β-Sr2SiO4, Hf substituting for Sr (8-fold site), 1 in every 8 substituted by PBEsol (remark: doubtful: differences from other cells or methods may come from unequal k-meshes, smearings or other settings) => largest spin moment on one atom 0.598 μB